DFT results

Ta at the Σ9 (114)[1-10] symmetric tilt grain boundary in bcc W, substituting for W, 2.35 solute atoms per nm²
functional: r²SCAN + Landauer transport
remark: this method missed its lab check on pure metals' clean boundaries; may not be converged
specific resistance added to the clean boundary's: -0.060 fΩ m²
specific resistance: 1.27 fΩ m²
mean electron reflection probability: 52.4 %
Landauer conductance per area: 0.4140 ×10¹⁵ S/m²